Computed values

Crystal & Symmetry & System & Theory & Remark & Result \\
\hline
hexagonal VPtGa & P6$_3$/mmc, #194 & - & r2SCAN meta-GGA & not the ground state; doubtful & single-crystal elastic constant C33 297.8 GPa; single-crystal elastic constant C44 29.90 GPa; Poisson's ratio (Hill) 0.375; polycrystalline longitudinal elastic wave velocity v$_l$ 4.755 km s⁻¹; transverse sound velocity v$_t$ of the polycrystalline aggregate 2.126 km s⁻¹; Θ$_D$ (elastic) 294.0 K \\
tetragonal YIr$_2$P$_2$ & P4/nmm, #129 & - & HSE06 hybrid DFT & - & density of electronic states g(E) within roughly 0.2 eV on either side of the Fermi level 0.256 states/eV per atom \\
monoclinic TiMo$_4$Al & C2/m, #12 & +1.5% uniaxial deformation along [001] & BEEF-vdW & - & calculated E$_g$ 0.00 eV \\
TaNi5 & F-43m & - & SOGGA & - & density of electronic states g(E) within roughly 0.2 eV on either side of the Fermi level 0.743 states/eV per atom \\
rhombohedral Sc$_3$Y$_2$Ga$_2$N$_7$ & R3m, #160 & (0001)-plane biaxial strain: -1.2% & DFT (PBEsol) & - & cell volume per atom 11.3 Å³ per atom \\
trigonal SnSiTe$_3$ & P$\bar{3}$1m, #162 & ε$_{biax}$ = +1.5% in the (0001) plane, all other strains zero & r²SCAN+rVV10 & - & mean nearest-neighbour distance 2.600 Å; shortest bond length from Si to its first coordination sphere 2.325 Å; maximum distance from Si to its first-shell neighbors 2.524 Å \\
monoclinic MnCrIr$_2$ & P2/m, #10 & - & DFT-LDA & - & density of electronic states g(E) within roughly 0.2 eV on either side of the Fermi level 0.815 states/eV per atom \\
monoclinic In$_3$AlN$_3$As & Pm, #6 & (100)-plane biaxial strain: -2.4% & r2SCAN meta-GGA & - & calculated E$_g$ 0.00 eV \\